Q: What does HSE06 (with r2SCAN's spin-orbit coupling added) give for 2H-MoTe2 (P6_3/mmc) (gap: HSE06, wavelength: 589, thickness: 500)?
A: The calculated E_gap with SO coupling is 1.11 eV and the calculated E_g^dir − E_g (with SOC) is 0.26 eV.
As measured, it has a band gap of 1.0 eV (2H).